Calculated properties

According to HISS, Ruddlesden–Popper TiPrNaO$_4$ has a max. atomic spin moment m$_s$ of 1.863 Bohr magnetons.

According to TM, the (100) face of GaPt$_2$SrGe in P4/nmm, No. 129 (8.6 Å film) has a calculated band gap E$_g$ of 0.0 eV.

At the rVV10 level, a two-dimensional crystal of HgPH$_3$ in P2$_1$/m, No. 11 (2 layers) shows a valence band maximum below the vacuum level of 5.5 eV.

According to HSE06, Zr$_3$Y$_4$O$_{12}$ in P$\bar{1}$, No. 2 has a calculated largest gap near E$_F$ of 5.868 eV and a calculated energy gap between occupied and unoccupied states of 5.868 eV.